DFT results

At the dielectric-dependent range-separated hybrid r2SCAN level, O adatom (on S face) on free-standing Janus 2H-MoSSe monolayer shows a q at E_F = E_VBM + E_g/2 of 0.00 e and an only stable charge state of 0.00 e.

At the RPBE//rev-vdW-DF2 level, Mo(NH)F3* dissociation to Mo(NH)F2* and F* on the Mo/N termination of β-Mo2N(001) (remark: this method puts whole depositions too far uphill) shows a Δ_rE for separately adsorbed species of 0.18 eV.

According to harmonic transition-state theory on RPBE//rev-vdW-DF2, cleavage of iodine from surface-bound SiH3I, with SiH3 and I both staying adsorbed, on NbSi2(10-12) terminated by silicon (remark: it probably has a faster way to split) has a log₁₀(k_−1/s⁻¹), reverse step, per site with θ = 1 for each reacting adsorbate, T = 300 °C of 0.1 and a common logarithm of the reaction probability per molecule striking the surface from the gas at 300 °C of -8.1.

At the r2SCAN on r2SCAN+rVV10 geometries level, the reaction Si-O + HF → Si-F + H-O of one molecule with one Si-O bond in borophosphosilicate glass (Si28B6P4O75, B:P:Si = 3:2:14) (lowest found in a search over such bonds) (remark: barely checked against measurements; the glass is a bond-switching model; probably about 0.2 eV too low, to judge by coupled cluster on molecules) shows an E_TS (vs. free gas + empty glass) of 0.63 eV.

At the PBE0-D3(BJ)/SMD//B3LYP-D4 with 12 explicit outer waters level, [Ru(H2O)6]³⁺ + NO2⁻ ⇌ [Ru(NO2)(H2O)5]²⁺ + H2O in water (ligand, in any protonation state: nitrite) (remark: the same calculation in ωB97M-V/SMD missed its lab check; the method's mean absolute error on like measurements is 2.2 log units) shows a lg K for complex formation at 25 °C of 11.6.

According to r2SCAN-D4//PBE0-D3(BJ), the gas-phase reaction MoCl5(NCO) → MoCl5 + NCO (remark: not checked against measurements) has a BDE_298 of 195.0 kJ mol⁻¹.

At the CCSD(T)//ωB97X-D3(BJ) level, gaseous CrO2H2 (name: dihydridodioxochromium) (remark: not checked against measurements; a large triples correction; spin-contaminated) shows an adiabatic ionisation potential (AIP) for forming the rearranged cation of 8.27 eV.

According to r2SCAN-D4//ωB97X-D3(BJ), gaseous WCl2(NH2)⁻ (triplet, anion of: amidodichlorotungsten) (remark: the singlet is spin-contaminated, so the true gap is probably about twice this; a ground state's spin is unsure) has a triplet-to-singlet electronic energy change of 0.26 eV.

According to r2SCAN+rVV10//rev-vdW-DF2, the molybdenum (111) surface with adsorbed SiH (1.2 nm² cell) (remark: lies above a mixture of thinner and denser layers in rev-vdW-DF2) has an average formation energy per adsorbate with respect to SiH4 and H2 gases, 3.3 adsorbates/nm² of -2.43 eV.

At the PBEsol level, the band of the Si-H stretch of SiH2 bonded to C and Cl (2 modes per cell) at the reacting site after the step SiH2Cl2(g) → SiH2Cl* + Cl* (at the two atoms of one dimer (bare Si and bare C)) on otherwise H-covered Si(001)-2×1 (2.4 nm² cell) (remark: not checked against measurements; the product may have lower forms) shows an integrated IR absorption intensity per cell, polarised along the surface normal of 5.0 km/mol.

According to r2SCAN, an O atom (neighbours Zn at 2.05 Å (which has 4 O), In at 2.17 Å (5 O), In at 2.19 Å (3 O), In at 2.30 Å (6 O); 2.94 Å from the defect) at an O vacancy (charge 0; the missing O was bonded to 2 In and 1 Zn; nearest metals In at 1.8 Å, Zn at 2.2 Å, In at 2.5 Å, Ga at 3.3 Å and In at 3.6 Å) in amorphous InGaZnO4 with a low mass density of 4.75 g cm⁻³ (remark: such values missed their lab check; a learned potential made the glass; includes a lasting rearrangement of the glass) has a ¹⁷O quadrupolar coupling constant C_Q of -2.64 MHz and an asymmetry parameter η of the electric field gradient tensor of 0.44.

At the r2SCAN+rVV10 level, benzoic acid adsorbed on a-Si3N4 with an areal density of 4.3 per nm² for NH2 and 4.3 per nm² for NH (1.16 nm² cell) (remark: one patch of a glass that a learned potential made; the slab has a lower form) shows a shift in the slab cell's dipole moment caused by adsorption (positive end towards vacuum counted as positive) of -0.19 e Å, a ZPVE contribution to the adsorption energy of 0.00 eV and a ΔS_ads^harm at 250 °C, 1 bar of -195 J/(mol K).